Calculations on SnGe2Si (space group #122) with r2SCAN yield a formation energy of 0.04 eV/atom.
Calculations on Mn3SnSb2 (space group #194) with r2SCAN yield a volume of 21.4 Å³/atom.
With r2SCAN, we obtain for InNb8O14 (space group #55) a formation energy of -2.54 eV/atom.
With r2SCAN, we obtain for Ag3Mg2AsO6 (space group #151) a volume of 12.0 Å³/atom.
With r2SCAN+D4, we obtain for Ti2Nb4N3Cl5F (space group #7) a bulk modulus of 46 GPa.
Calculations on monoclinic LaTaO4 (space group #14) with evGW0 yield a calculated band gap of 5.83 eV.
Calculations on SrLaV2O6 (space group Fm-3m) with r2SCAN yield a net magnetic moment of 0.00 μB/atom.
Calculations on the (011) surface of P4O6 (space group P21/m) with r2SCAN+rVV10 yield a surface energy of 0.07 J/m2.
With PBEsol, at the ground state's structure, we obtain for Gd6O(CO3)6(OH)4 (space group P3) an estimated depth of Ce³⁺'s 5d level below the conduction band of 0.88 eV.
With HSE06, as a correction to r2SCAN+rVV10, we obtain for PbF3 (0001) (space group #163) (atoms: as cut) an ionisation energy by HSE06 of 9.49 eV and an electron affinity by HSE06 of 4.99 eV.
Calculations on Y15CdIn15SiO48 (space group #1) with HSE06 yield a density of 6.49 g/cm³.
Calculations on FeVO3 (space group #148) with r2SCAN+U yield a density of 5.07 g/cm³ and an energy above competing phases of -1 meV/atom.
Calculations on Cs2LaNdSe4 (space group #10) with r2SCAN+rVV10 yield a bulk modulus of 37 GPa.
Calculations on Zn2PtO4 (space group Imma) with r2SCAN yield a calculated band gap of 0.98 eV.
Calculations on CaLaSbO (space group #129) with r2SCAN+rVV10 yield a volume of 24.4 Å³/atom.
With r2SCAN, we obtain for ScZrOs2 (111) (space group #225) a surface energy of 2.75 J/m2.
With r2SCAN, we obtain for TiO2 (space group #47) a net magnetic moment of 0.00 μB/atom.
Calculations on the (001) surface plane of potassium-intercalated graphite (KC8) with the study of adsorption in HSE06+D4 (starting from r2SCAN's structures) yield an adsorption energy of O by HSE06+D4 of 0.36 eV.
With r2SCAN, we obtain for Ba2CBi (space group #9) a shear modulus of 12 GPa and a Young's modulus of 32 GPa.
Calculations on InSe (0001) (space group #166) with r2SCAN yield a surface energy of 0.01 J/m2.
Calculations on AgGa5Se8 (space group P-4) with the study of doping limits (r2SCAN+rVV10, against HSE06's band edges) yield a p-type doping limit above the valence-band top of 0.53 eV, a n-type doping limit below the conduction-band bottom of 0.42 eV and a lower doping limit of 0.42 eV.
With r2SCAN, we obtain for NdPaO4 (space group #123) a bulk modulus of 204 GPa.
With r2SCAN+U, we obtain for Sr9YV6O26 (space group #6) a density of 4.18 g/cm³ and an energy above competing phases of 27 meV/atom.
With r2SCAN, we obtain for LiY2Mg10Si (space group #129) a volume of 22.9 Å³/atom.
Calculations on Mg2IrGa (space group F-43m) with r2SCAN+rVV10 yield a volume of 15.4 Å³/atom.
With r2SCAN, we obtain for Y5AgBi3 (space group P63/mcm) a density of 7.96 g/cm³, an energy above competing phases of 59 meV/atom, a cohesive energy of 4.14 eV/atom and a states at Fermi level of 0.78 per eV per atom.
Calculations on TlIn16Se7S16 (110) (space group #25) with r2SCAN (remark: may be polar) yield a surface energy of 0.38 J/m2.
Calculations on the (11-1) surface plane of (NS2)(AsF6) (space group #12) with RPBE yield an adsorption energy of H by RPBE of 0.51 eV.
Calculations on Ni3GaSi5 (space group #44) with r2SCAN yield a bulk modulus of 163 GPa.
With r2SCAN, we obtain for Er2OS2 (space group #14) (remark: 4f moments left out) a net magnetic moment of 0.00 μB/atom.
Calculations on AuGeAsTe (space group #160) with r2SCAN+rVV10 yield a shear modulus of 12 GPa and a Young's modulus of 34 GPa.
With RPBE, we obtain for Ti3Pt7Cu4 (171) (space group #65) (slab: large) an adsorption energy of H by RPBE of -0.34 eV, an adsorption energy of CO by RPBE of -1.20 eV and an adsorption energy of H less that of CO by RPBE of 0.86 eV.